HgCs$_{2}$Cl$_{4}$ [P2$_{1}$], +0.8% (010) biaxial strain | GLLB-SC | electron band mass 0.95 m0
Sn$_{2}$Ge$_{3}$C$_{7}$ [P3m1] | AM05 | calculated E$_{gap}$ 0.00 eV
In5GaS6, sheet, on the lattice of In5GaSe6 | HSE06@PBE | ionization potential 6.53 eV
BaCaTi2O6 [Fm-3m], at the lattice parameters of BaPbTi2O6 | PBE+rVV10L | calculated lowest direct bandgap 1.783 eV
ordered Hf$_{0.5}$Ti$_{0.5}$F$_{4}$ [P2] | SevenNet-l3i5+D3(BJ) (machine-learned potential) | arithmetic mean of the Voigt and Reuss shear moduli 9.18 GPa | aggregate Young's modulus Y (VRH) 22.84 GPa | ν$_{VRH}$ 0.245
ordered Ta$_{0.5}$Nb$_{0.5}$W [C2/m], C2/m ordering, 44% unlike pairs | PET-OMAD-S (machine-learned potential) | mean atomic volume 16.5 Å³/atom
Mo$_{4}$W$_{4}$Nb$_{3}$Ta [Cm], -3% uniaxial strain parallel to [100] | DFT (r2SCAN) (remark: doubtful: the k-mesh, or the interpolation on it, may be too coarse) | DOS near E$_{F}$ (about ±0.4 eV) 0.524 states/eV per atom
MnCdO$_{2}$ [R-3m], pressure: 5 GPa | DFT (LDA) | average electron speed at the Fermi level 2.361 10⁵ m/s | largest local magnetic moment (spin contribution) 4.335 Bohr magnetons
PbGa [I-4m2] | MACE-MPA-0 (machine-learned potential) | mean atomic volume 26.7 Å³/atom
fluorite-type SrCl$_{2}$, Pbcn starting configuration | DFT (PBEsol) | calculated density 3.196 g/cm^3 | avg. NN distance r$_{NN}$ 2.990 Å | cell parameter a 6.906 Å | shortest interatomic distance involving Sr 2.990 Å [expt.: density = 3.054 g/cm³ (specific gravity), a = 6.977 Å (fluorite type)]
In$_{6}$AsPO$_{8}$ [P23] | DFT (PBEsol) | calculated E$_{gap}$ 0.22 eV
GaInB$_{2}$N$_{4}$ [P3m1] | DFT (PBE) | direction-averaged hole mass m$_{h}$ (harmonic mean) 0.700 m0
NiCoTiSi$_{6}$ [I4mm], +4.5% uniaxial strain parallel to [100] | CHGNet 0.3.0 (machine-learned potential) | strain-induced change in total energy 7.113 meV per atom | longitudinal stress in uniaxial tension (+) or compression (−) 3.168 GPa
vacancy-ordered double perovskite PbCs$_{2}$Cl$_{6}$, pressure: 3 GPa | hybrid DFT (HSE06) | calculated E$_{gap}$ 2.12 eV
MnS$_{2}$O$_{6}$ [P2$_{1}$/c] | PBE+U | enthalpy of formation -1.68 eV per atom
Rh$_{3}$MoZr$_{2}$ [R-3m] | DFT (r2SCAN) (remark: doubtful: it includes the strain energy of another functional's geometry) | enthalpy of formation -0.57 eV per atom